DFT results

Q: What does PET-OMAD-S (machine-learned potential) give for Ta5NbC3 (P31m)?
A: The heat of formation is -0.6 eV atom⁻¹.

Task: estimate the PET-OMAD-S (machine-learned potential) result for TaRh (Pmma).
Answer: bulk modulus B 238 GPa

Q: What does DFT-PBEsol give for Cs2CaSnO4 (P1)?
A: The heat of formation is -1.9 eV atom⁻¹.

Q: What does r2SCAN+SOC give for ZnNiPd6 (P4/mmm)?
A: The net magnetization is 0.3 μ_B/atom.

Task: estimate the DFT-r2SCAN result for RaSrSTe (R3m).
Answer: second-order elastic constant C13 26.58 GPa, second-order elastic constant C33 61.43 GPa, second-order elastic constant C44 29.48 GPa, ν (Hill average) 0.255, polycrystalline longitudinal sound velocity 3.526 km/s and shear sound speed (polycrystalline) 2.021 km/s

Q: What does AM05 give for Ti2W3Ni (C2) (remark: doubtful: it includes the strain energy of another functional's geometry)?
A: The heat of formation is 0.2 eV atom⁻¹.

Q: What does DFT-HSE06 give for CoNiGeSi3 (R3m)?
A: The heat of formation is -0.3 eV atom⁻¹.

Task: estimate the DFT-r2SCAN result for RuCo3Ni3 (R3m).
Answer: a-axis lattice constant 2.527 Å, c lattice constant 42.82 Å, mass density 9.550 g cm⁻³ and mean nearest-neighbor separation 2.473 Å

Task: estimate the PET-MAD-S 1.6 (machine-learned potential) result for tetragonal CaTiO3 (I4/mcm) (+1.5% shear strain between [100] and [001]).
Answer: strain energy per atom -3.575 meV/atom and shearing stress (τ) 1.156 GPa

Q: What does DFT-HSE06 give for V4N (Pm-3m) (+1% biaxial strain in the (110) plane)?
A: The DOS near EF (about ±0.2 eV) is 0.551 states/eV per atom, the strain energy per atom is -11.94 meV/atom and the average in-plane normal stress (+ tensile, − compressive) is -8.153 GPa.

Task: estimate the HSE06+D3 result for Bi4P2Se3 (P-3m1).
Answer: calculated direct gap Eg,dir 0.719 eV

Q: What does BEEF-vdW give for PdCuBiSeS (Cmc21)?
A: The calculated VBM–CBM gap is 0.0 eV.

Task: estimate the rMS-RPBEl result for Sc2VAsO8 (Amm2) (+2.25% biaxial strain in the (001) plane).
Answer: median optical transition energy 7.468 eV

Q: What does DFT (LDA) give for Hf6Ga2B (P4/mmm)?
A: The DOS near EF (about ±0.2 eV) is 0.671 states/eV per atom.

Task: estimate the WC result for V6Ga2C (I4/mmm) (+1.5% biaxial strain in the (100) plane) (remark: doubtful: the cells may differ in a second way, such as a distortion that only some of them made, so their differences needn't come from the stated change).
Answer: DOS near EF (about ±0.2 eV) 0.722 states/eV per atom

Q: What does TASK give for Ag2Cr2SnS6 (C2/m) (C2/m order with 67% unlike pairs)?
A: The net magnetization is 0.5 μ_B/atom.

Q: What does DFT (LDA) give for Mn6SSe4Te (P3m1)?
A: The net magnetization is 2.4 μ_B/atom.

Task: estimate the PET-MAD-S 1.6 (machine-learned potential) result for Si (C2/m) (+1.2% biaxial strain in the (010) plane).
Answer: strain energy per atom 3.756 meV/atom and average in-plane normal stress (+ tensile, − compressive) 2.259 GPa

Q: What does RPA@r2SCAN give for RhNi3Al4 (P4/mmm)?
A: The heat of formation is -0.7 eV atom⁻¹.

Q: What does DFT-r2SCAN give for Ag2O (R-3m)?
A: The a-axis lattice constant is 3.146 Å, the c lattice constant is 29.96 Å, the mass density is 8.991 g cm⁻³, the mean nearest-neighbor separation is 2.307 Å, the shortest bond length from O to its first coordination sphere is 2.288 Å and the d_max from O to its first coordination shell is 2.345 Å.
Experiment gives Ag2O (Pn-3m) a density of 7.14 g/cm³ (298 K).

Task: estimate the TM result for B4PAsSb2 (Pmm2) (remark: doubtful: it includes the strain energy of another functional's geometry).
Answer: heat of formation 0.2 eV atom⁻¹

Q: What does DFT (LDA) give for trigonal Se (remark: doubtful: it relaxed to a cell whose proportions differ from the given one's by over 8%)?
A: The bulk modulus B is 41 GPa.
Experimentally, Se (P3121) has a bulk modulus of 9.1 GPa (hexagonal, 298 K).

Q: What does DFT-r2SCAN give for HfNiGa (P-62m) (+3% biaxial strain in the (0001) plane)?
A: The a-axis lattice constant is 7.020 Å, the c lattice constant is 3.272 Å, the mass density is 10.95 g cm⁻³, the mean nearest-neighbor separation is 2.581 Å, the shortest bond length from Ni to its first coordination sphere is 2.472 Å and the d_max from Ni to its first coordination shell is 2.792 Å.

Q: What does MACE-MPA-0 (machine-learned potential) give for CrRh2Sn (I4/mmm)?
A: The atomic volume is 15 A^3/atom.

Q: What does DFT-PBEsol give for SrMgO4 (C2) (+0.5% biaxial strain in the (100) plane)?
A: The electron effective mass m* is 1.32 mₑ.

Task: estimate the WC result for Lu3Fe2Co6Ni (R-3m).
Answer: net magnetization 1.0 μ_B/atom

Q: What does rVV10 give for C2H6Cl5TaTe (Cmc21) (remark: doubtful)?
A: The electron effective mass m* is 4.50 mₑ.

Task: estimate the DFT-PBEsol result for Ta4FeP (P4/mcc) (-2.4% biaxial strain in the (001) plane).
Answer: calculated VBM–CBM gap 0.0 eV

Q: What does DFT-PBEsol give for AgCu3Sn3 (I4mm)?
A: The DOS near EF (about ±0.2 eV) is 0.382 states/eV per atom.

Task: estimate the DFT-r2SCAN result for La3Cu2Sn4 (C2/m).
Answer: DOS near EF (about ±0.2 eV) 0.427 states/eV per atom

Q: What does DFT-PBEsol give for MgZrPd2 (P4/mmm)?
A: The min. optical phonon freq. at Γ (imag. as negative) is 98.29 cm⁻¹.

Task: estimate the DFT-HSE06 result for AgIn2BiSe2 (I-4m2).
Answer: heat of formation -0.3 eV atom⁻¹